DFT results

With optB88-vdW+U, we obtain for Zn substituting for Pb in pyrite-type PbO2 (space group Pa-3) (12.5% Zn) a calculated HOMO-LUMO gap of 0.000 eV.
With vdW-DF2, we obtain for a neutral P-on-As antisite (PAs) in orthorhombic Fr2AsP2 (space group Fmmm, No. 69) (30-atom supercell, referenced to the pure elements) (remark: doubtful: it includes the strain energy of another functional's geometry) a ΔEf of -0.25 eV.
With PBEsol+U, we obtain for hexagonal gadolinium diboride (GdB2) (space group P6/mmm, No. 191) a density of states N(E) averaged over approximately EF ± 0.2 eV of 0.434 states/eV per atom, an average electron speed at the Fermi level of 5.141 10⁵ m/s, a spin polarisation in the vicinity of the Fermi level of -29.92 % and a largest local magnetic moment (spin contribution) of 6.968 μB.
With DFT (PBEsol), we obtain for a monoclinic ordered Mg0.4Zn0.6S0.8Se0.2(010) slab (space group Cm, No. 8) (7.8 Å thick layer) an E_vac − E_CBM of 3.48 eV.